Task: estimate the HSE06 result for W2Pt (I4/mcm).
Answer: lowest optical phonon at the zone centre (negative if imaginary) 66.89 cm⁻¹

Task: estimate the PBEsol result for TaWMo4 (Cmmm) ((010) in-plane biaxial strain of -2%).
Answer: lowest optical phonon at the zone centre (negative if imaginary) 143.6 cm⁻¹

Task: estimate the B3LYP result for CdTiTeO6 (P312).
Answer: lowest optical phonon at the zone centre (negative if imaginary) 88.86 cm⁻¹

Q: What does PET-OMat-S (machine-learned potential) give for RbBeCl3 (Cmc21)?
A: The lowest optical phonon at the zone centre (negative if imaginary) is 23.51 cm⁻¹.

Q: What does PBEsol give for Ta2NbV3Mn6 (Cmmm)?
A: The lowest optical phonon at the zone centre (negative if imaginary) is 113.6 cm⁻¹.

Q: What does r2SCAN give for IrCo7 (Fm-3m)?
A: The lowest optical phonon at the zone centre (negative if imaginary) is 110.2 cm⁻¹.

Q: What does r2SCAN give for BSi2As (I-42d) ((001) in-plane biaxial strain of +0.75%)?
A: The lowest optical phonon at the zone centre (negative if imaginary) is 159.0 cm⁻¹.

Task: estimate the PET-OMat-S (machine-learned potential) result for CsTlIn2Cl4 (P2/m).
Answer: lowest optical phonon at the zone centre (negative if imaginary) -56.96 cm⁻¹

Task: estimate the LDA+U result for BNbO4 (I-4).
Answer: lowest optical phonon at the zone centre (negative if imaginary) 49.17 cm⁻¹

Task: estimate the PBEsol result for CsKLuInCl6 (R3).
Answer: lowest optical phonon at the zone centre (negative if imaginary) 33.16 cm⁻¹, mean electronic relative permittivity 3.160, long-wavelength refractive index (mean over directions) 1.778 and birefringence (extraordinary less ordinary index) -0.032

Task: estimate the r2SCAN result for ordered CsNbTe0.5S0.5Se2 (P1).
Answer: lowest optical phonon at the zone centre (negative if imaginary) 31.41 cm⁻¹

Q: What does PBEsol give for ordered Ba0.25Ca0.75S (P4/mmm) (pressurized to 2 GPa)?
A: The lowest optical phonon at the zone centre (negative if imaginary) is 59.01 cm⁻¹.